Computed values

We ran r2SCAN on a Ge dangling bond (backed by three Ge) near the interface of HfO2 on Ge(001) (0.7 Å into the Ge from interface 2, the lower (001) face of Ge against HfO2, total charge +1, reaction: Ge-H + H in a bond of the channel → bare Ge + H2) (remark: one path at one site in one model; an end point may not be fully relaxed; may include a change elsewhere in the stack; the reactants have a lower arrangement; not checked against measurements) and found that its reactant-state energy measured from the separated neutral dangling bond, H₂ in vacuum and a hole at the valence band maximum of germanium is 0.33 eV.